Calculated properties

- CaZr2Ir2 (space group I4/mmm): r2SCAN ΔHf -0.8 eV per atom
- Li2CdGe (space group Fm-3m): r2SCAN ΔHf -0.3 eV per atom
- Rh5Pt4 (space group I4/mmm): r2SCAN ΔHf 0.0 eV per atom
- CaAu2 (space group Imma): r2SCAN+rVV10 ΔHf -0.7 eV per atom
- Pt2CuIn (space group P4/mmm): r2SCAN ΔHf -0.4 eV per atom
- CsCu3O2 (space group P-3m1): r2SCAN ΔHf -0.8 eV per atom
- Sr2MgWO6 (space group I4/m): r2SCAN ΔHf -3.0 eV per atom
- Sr2PtGa (space group Amm2): vdW-DF-cx ΔHf -0.7 eV per atom
- Tl4V2O7 (space group P-3m1): HSE06 ΔHf -1.7 eV per atom
- ThHf2N4 (space group Cmcm): HSE06 ΔHf -1.8 eV per atom
- Sc2GaC (space group P63/mmc): r2SCAN ΔHf -0.6 eV per atom
- YAlGe (space group Cmcm): r2SCAN ΔHf -0.7 eV per atom